## a Si dangling bond (backed by three C) with As in place of the Si near the interface of nitrided SiO2 on the polar faces of 4H-SiC, 0.7 Å into the 4H-SiC from interface 1, the Si face, (0001), of 4H-SiC against nitrided SiO2
HSE06 results
remark: one site in one model
total spin moment in charge state +1: 1 Bohr magnetons
length of the shortest bond formed by the As atom, with C, charge state +1: 1.931 Å
q_IAO(As), charge state +1: 0.91 e
largest Hirshfeld-projected spin on any one atom, an As atom, charge state +1: 0.48 Bohr magnetons

## an O vacancy with added F near the interface of amorphous La2O3 on amorphous SiO2, 1.8 Å into the amorphous La2O3 from interface 1
HSE06 results
remark: one site in one model
total spin moment in charge state -1: 0.00 Bohr magnetons
length of the shortest bond formed by the F atom, with La, charge state -1: 2.433 Å
q_IAO(F), charge state -1: -0.51 e
largest Hirshfeld-projected spin on any one atom, an La atom, charge state -1: 0.14 Bohr magnetons

## Hf_Se point defect in suspended monolayer 2H-MoSe2
HSE06 results
remark: such sites, shapes and spins missed their lab check
total magnetic moment (spin only) in charge state -1: 1 Bohr magnetons
Hf–Mo bond length to the nearest neighbor (q = -1): 2.63 Å
Bader charge of the Hf atom in charge state -1: 1.34 e

## Si dangling bond backed by two Si and one O, with the dangling-bond Si swapped for Sb, near the Al2O3 interface on Si(001), 0.6 Å into the Si from interface 2, the lower (001) face of Si against Al2O3
HSE06 results
remark: one site in one model
total spin moment in charge state -2: 0.00 Bohr magnetons
length of the shortest bond formed by the Sb atom, with Si, charge state -2: 2.542 Å
q_IAO(Sb), charge state -2: -0.17 e

## 2% biaxially compression-strained free-standing 2H-WSe2 monolayer carrying a single Ti adatom
HSE06 results
remark: the same atoms are lower as another defect; such sites, shapes and spins missed their lab check
total magnetic moment (spin only) in charge state -1: 5 Bohr magnetons
Ti–Se bond length to the nearest neighbor (q = -1): 2.49 Å
Δz of Ti above the outermost atomic plane (q = -1): 1.60 Å
Bader charge of the Ti atom in charge state -1: 0.78 e